With rev-vdW-DF2, we obtain for As in place of one W atom 1.5 Å below the W(100) surface (As relaxes off the site) (remark: metastable, as the impurity lies over 1 eV lower away from the site) a height of As above the clean surface's top atoms of -0.85 Å, a displacement of As from the lattice site of 0.85 Å, a distance from As to the nearest W of 2.51 Å, a Bader charge of As of -0.67 e and a largest displacement of a host atom of 0.73 Å.